Computed values

crystal; theory; Pd height above the topmost atoms of the clean surface [Å]; Pd off-centering distance [Å]; distance from the palladium atom to its nearest silicon neighbor [Å]; QTAIM charge of Pd [e]; greatest distance moved by a host atom [Å]
Pd in place of one Ta atom 4.2 Å below the Si-terminated TaSi2(10-12) surface; rev-vdW-DF2; -4.20; 0.08; 2.61; -0.54; 0.19